DFT-PBE run on In2PAs [P-4m2, tetragonal], P = 4 GPa finished: a-axis lattice constant = 4.206 Å, c-axis lattice parameter = 5.935 Å, density ρ = 5.306 g/cc, mean nearest-neighbour (NN) spacing = 2.559 Å, shortest center-to-vertex distance in the P coordination polyhedron = 2.544 Å, maximum distance from P to its first-shell neighbors = 2.544 Å
DFT-PBEsol run on HfTa4NbC6 [P3m1], -1.2% uniaxial strain along [11-20] finished: a-axis lattice constant = 3.157 Å, c-axis lattice parameter = 15.53 Å, density ρ = 13.32 g/cc, mean nearest-neighbour (NN) spacing = 2.218 Å, shortest center-to-vertex distance in the Hf coordination polyhedron = 2.261 Å, maximum distance from Hf to its first-shell neighbors = 2.283 Å
DFT-PBE run on SnSi2CGe2 [Imm2, orthorhombic], (010) plane strained biaxially by +2.4% finished: a-axis lattice constant = 3.929 Å, b-axis lattice constant = 11.20 Å, c-axis lattice parameter = 5.549 Å, density ρ = 4.518 g/cc, mean nearest-neighbour (NN) spacing = 2.153 Å, shortest center-to-vertex distance in the C coordination polyhedron = 1.899 Å
PBE+U run on AgZnFeF6 [P321, trigonal] finished: a-axis lattice constant = 9.255 Å, c-axis lattice parameter = 4.952 Å